{"compound": "cuprite Cu2O", "method": "mBJ", "calculated electronic band gap [eV]": 0.82, "measured": "band gap = 2.0 eV (0 K)"}
{"compound": "Sc2InGa3N6", "space_group": "Pm, no. 6", "system": "under biaxial strain of -1.5% in the (010) plane", "method": "PET-OMat-S (machine-learned potential)", "strain energy per atom [meV per atom]": 6.343, "mean in-plane stress σ∥ (positive = tensile) [GPa]": -6.299}
{"compound": "antifluorite Mg2Sn", "space_group": "Fm-3m, no. 225", "method": "r2SCAN+rVV10", "ΔEf [eV atom⁻¹]": -0.24, "measured": "formation enthalpy = -76.57 kJ/mol"}
{"compound": "3R-CaSi2", "space_group": "R-3m, no. 166", "system": "initial symmetry R-3m, configuration 1", "method": "PBE", "electronic DOS in a window of about ±0.2 eV centered on the Fermi energy [states/eV per atom]": 0.234, "mean carrier speed at the Fermi energy [10⁵ m/s]": 4.033}
{"compound": "NbWTa2Ge8", "space_group": "Pmmm", "method": "MS2", "remark": "doubtful: it includes the strain energy of another functional's geometry", "ΔEf [eV atom⁻¹]": -0.28}
{"compound": "In3Sb", "space_group": "Pmm2, no. 25", "method": "r2SCAN", "electronic DOS in a window of about ±0.2 eV centered on the Fermi energy [states/eV per atom]": 0.365, "mean carrier speed at the Fermi energy [10⁵ m/s]": 8.049}
{"compound": "Mg7Zr", "space_group": "Fm-3m", "method": "MACE-MPA-0 (machine-learned potential)", "compression modulus [GPa]": 42}
{"compound": "ZrSnS3Se", "space_group": "P3m1, no. 156", "system": "under biaxial strain of +1.5% in the (0001) plane", "method": "r2SCAN+D3(BJ)", "calculated electronic band gap [eV]": 0.95}
{"compound": "L10 MnPd", "method": "PBE", "electronic DOS in a window of about ±0.4 eV centered on the Fermi energy [states/eV per atom]": 0.463, "largest atomic spin magnetic moment [Bohr magnetons]": 3.827, "measured": "MnPd (CuAuI type, P4/mmm): ordered moment = 4.4 μB (for Mn, 298 K, neutron diffraction)"}
{"compound": "ordered LiTa0.5Nb0.5O3", "space_group": "R3, no. 146", "system": "uniaxial strain ∥ [11-20]: -4.5%", "method": "MACE-MPA-0 (machine-learned potential)", "strain energy per atom [meV per atom]": 12.72, "tension-positive uniaxial stress [GPa]": -8.293}
{"compound": "cubic SrZrO3", "space_group": "Pm-3m", "method": "MACE-MPA-0 (machine-learned potential)", "polycrystalline shear modulus in the Voigt-Reuss-Hill approximation [GPa]": 87.84, "Hill Young's modulus EH [GPa]": 222.0, "C11 [GPa]": 315.9, "C12 [GPa]": 77.00, "C44 [GPa]": 71.38, "Poisson's ratio (Voigt–Reuss–Hill average)": 0.264, "measured": "SrZrO3 (Pnma): Poisson's ratio = 0.25; SrZrO3 (perovskite, Pnma): Young's modulus = 169.5 GPa (ceramic, pressureless sintered, nanoindentation)"}
{"compound": "ReTiMo2Te8", "space_group": "Pmm2, no. 25", "system": "shear strain of +3.38% between the [100] and [010] directions", "method": "optB86b-vdW", "electronic DOS in a window of about ±0.4 eV centered on the Fermi energy [states/eV per atom]": 0.609}